Simulation summary

Q: What does HSE06 give for TiRu4In (F-43m)?
A: The lowest optical phonon at the zone centre (negative if imaginary) is -95.54 cm⁻¹.

Task: estimate the PET-OMat-S (machine-learned potential) result for TiTaNb2W4 (C2/m).
Answer: lowest optical phonon at the zone centre (negative if imaginary) 120.7 cm⁻¹

Q: What does HISS give for Hg2MgTe3 (P-3m1)?
A: The lowest optical phonon at the zone centre (negative if imaginary) is -77.21 cm⁻¹.

Q: What does MACE-MPA-0 (machine-learned potential) give for LaCu3O4 (Pm-3n)?
A: The lowest optical phonon at the zone centre (negative if imaginary) is 117.6 cm⁻¹.

Task: estimate the MACE-MPA-0 (machine-learned potential) result for silver phosphide (Pm-3m).
Answer: lowest optical phonon at the zone centre (negative if imaginary) -67.84 cm⁻¹

Task: estimate the MACE-MPA-0 (machine-learned potential) result for HfSnPtTe6 (Cm).
Answer: lowest optical phonon at the zone centre (negative if imaginary) 24.47 cm⁻¹

Task: estimate the PET-OMat-S (machine-learned potential) result for Pd3Pt2Ni3 (R3m).
Answer: lowest optical phonon at the zone centre (negative if imaginary) 35.26 cm⁻¹

Task: estimate the MACE-MPA-0 (machine-learned potential) result for AgBi2Sb (Pmmm).
Answer: lowest optical phonon at the zone centre (negative if imaginary) -27.03 cm⁻¹

Task: estimate the MACE-MPA-0 (machine-learned potential) result for Li2TlAsI6 (R-3).
Answer: lowest optical phonon at the zone centre (negative if imaginary) 24.67 cm⁻¹

Q: What does PET-OMat-S (machine-learned potential) give for Cr9Ir (C2/m)?
A: The lowest optical phonon at the zone centre (negative if imaginary) is 101.8 cm⁻¹.

Task: estimate the MACE-MPA-0 (machine-learned potential) result for Sc4InN5 (I4/m).
Answer: lowest optical phonon at the zone centre (negative if imaginary) 163.1 cm⁻¹

Task: estimate the PBEsol result for InGa5Sb3As3 (Pmm2).
Answer: lowest optical phonon at the zone centre (negative if imaginary) 37.47 cm⁻¹

Q: What does r2SCAN give for MgPb2SeTe2 (Immm)?
A: The lowest optical phonon at the zone centre (negative if imaginary) is -132.4 cm⁻¹.

Q: What does rVV10 give for C6H3Cl2NO2 (P21/m) (external pressure of 6 GPa)?
A: The lowest optical phonon at the zone centre (negative if imaginary) is 37.72 cm⁻¹.

Q: What does PBEsol give for mercury tungstate (Cmcm)?
A: The lowest optical phonon at the zone centre (negative if imaginary) is -144.8 cm⁻¹, the mean electronic relative permittivity is 9.200 and the long-wavelength refractive index (mean over directions) is 3.033.

Task: estimate the PET-MAD-S 1.6 (machine-learned potential) result for In4SnTe4 (Pa-3).
Answer: lowest optical phonon at the zone centre (negative if imaginary) 29.71 cm⁻¹

Q: What does optPBE-vdW give for Mn2Al (I4/mmm)?
A: The lowest optical phonon at the zone centre (negative if imaginary) is 294.9 cm⁻¹.

Task: estimate the PET-OMat-S (machine-learned potential) result for Ir7Pd2 (P-31m).
Answer: lowest optical phonon at the zone centre (negative if imaginary) 73.85 cm⁻¹

Task: estimate the PBEsol result for Hg4MnSe4Te (I-4).
Answer: lowest optical phonon at the zone centre (negative if imaginary) 22.80 cm⁻¹

Q: What does SevenNet-l3i5 (machine-learned potential) give for Cr2Pt3 (I4/mmm)?
A: The lowest optical phonon at the zone centre (negative if imaginary) is 54.44 cm⁻¹.

Task: estimate the PET-MAD-S 1.6 (machine-learned potential) result for Sn3ZnSe4 (R-3m).
Answer: lowest optical phonon at the zone centre (negative if imaginary) -60.59 cm⁻¹

Q: What does MACE-MPA-0 (machine-learned potential) give for NbVTi2O8 (C222)?
A: The lowest optical phonon at the zone centre (negative if imaginary) is -62.77 cm⁻¹.

Q: What does PET-MAD-S 1.6 (machine-learned potential) give for MgLaAgSi2 (I-4m2)?
A: The lowest optical phonon at the zone centre (negative if imaginary) is 85.70 cm⁻¹.

Task: estimate the PET-OMAD-S+D3(BJ) (machine-learned potential) result for C3H9ISn (P21/m) (external pressure of 4.5 GPa) (remark: doubtful: the cells may differ in a second way, such as a distortion that only some of them made, so their differences needn't come from the stated change).
Answer: lowest optical phonon at the zone centre (negative if imaginary) -158.6 cm⁻¹

Q: What does PBEsol give for MnFe4Al3 (P4/mmm)?
A: The lowest optical phonon at the zone centre (negative if imaginary) is 132.8 cm⁻¹.

Q: What does PET-OMat-S (machine-learned potential) give for MnFe7 (Im-3m)?
A: The lowest optical phonon at the zone centre (negative if imaginary) is 163.3 cm⁻¹.

Task: estimate the PBEsol result for PbS2 (P4/nmm).
Answer: lowest optical phonon at the zone centre (negative if imaginary) 17.41 cm⁻¹

Q: What does LDA give for Au2NiSn (P4/mmm)?
A: The lowest optical phonon at the zone centre (negative if imaginary) is 35.05 cm⁻¹.

Q: What does PET-OMat-S+D3(BJ) (machine-learned potential) give for ordered MoS0.5Se1.5 (P3m1) ((0001)-plane biaxial strain: -3%)?
A: The lowest optical phonon at the zone centre (negative if imaginary) is 26.43 cm⁻¹.

Task: estimate the MACE-MPA-0 (machine-learned potential) result for Ti5Rh (C2/m).
Answer: lowest optical phonon at the zone centre (negative if imaginary) 95.54 cm⁻¹

Task: estimate the PBEsol result for Ta8Ru3Zn (P4/mmm).
Answer: lowest optical phonon at the zone centre (negative if imaginary) 44.35 cm⁻¹

Task: estimate the PET-OMat-S (machine-learned potential) result for Ta4Pd (I4/m).
Answer: lowest optical phonon at the zone centre (negative if imaginary) 110.6 cm⁻¹